DFT results

According to r2SCAN+rVV10, HgCaI4 (No. 10) has a closest Hg–I contact distance of 3.02 Å and a closest Ca–I contact distance of 3.10 Å.

According to r2SCAN+rVV10, trigonal Ga2FeS4 has a closest Ga–S contact distance of 2.20 Å and a closest Fe–S contact distance of 2.46 Å.

According to DFT-r2SCAN, Sc3N2 (No. 164) has a closest Sc–N contact distance of 2.18 Å.

According to r2SCAN+U, CeGaO3 (Pnma) has a closest Ga–O contact distance of 1.98 Å and a closest Ce–O contact distance of 2.38 Å.

At the DFT-r2SCAN level, Au3LaF12 (No. 167) shows a closest Au–F contact distance of 1.91 Å and a closest La–F contact distance of 2.43 Å.

At the r2SCAN+U level, CaFe2P4O14 (No. 2) shows a closest P–O contact distance of 1.50 Å, a closest Fe–O contact distance of 1.94 Å and a closest Ca–O contact distance of 2.39 Å.

According to r2SCAN+rVV10, Bi2Se (No. 164) has a closest Bi–Se contact distance of 2.90 Å and a nearest-neighbour Bi–Bi distance of 3.02 Å.

At the r2SCAN+rVV10 level, MgGeI4 (C2/m) shows a closest Mg–I contact distance of 2.93 Å and a closest Ge–I contact distance of 2.99 Å.

At the r2SCAN+rVV10 level, CuLaCa (No. 107) shows a closest La–Cu contact distance of 3.04 Å and a closest Ca–Cu contact distance of 3.10 Å.

At the r2SCAN+U level, MoY3O6 (No. 148) shows a closest Mo–O contact distance of 2.13 Å and a closest Y–O contact distance of 2.22 Å.

At the r2SCAN+rVV10 level, C12H18Cu4I4N4 (No. 2) shows a closest H–C contact distance of 1.08 Å, a closest N–C contact distance of 1.33 Å, a closest N–Cu contact distance of 1.99 Å and a closest Cu–I contact distance of 2.58 Å.

At the r2SCAN+rVV10 level, TlCl3 (No. 12) shows a closest Tl–Cl contact distance of 2.61 Å.

According to DFT-r2SCAN, Ti7Al2O15 (No. 12) has a closest Al–O contact distance of 1.74 Å and a closest Ti–O contact distance of 1.84 Å.

According to r2SCAN+rVV10, AgVP2Se6 (P1) has a closest P–Se contact distance of 2.18 Å, a closest V–Se contact distance of 2.51 Å and a closest Ag–Se contact distance of 2.77 Å.

According to DFT-r2SCAN, La2Si2O7 (No. 1) has a closest Si–O contact distance of 1.59 Å and a closest La–O contact distance of 2.36 Å.

According to DFT-r2SCAN, CaGeN2 (I-42d) has a closest Ge–N contact distance of 1.87 Å and a closest Ca–N contact distance of 2.41 Å.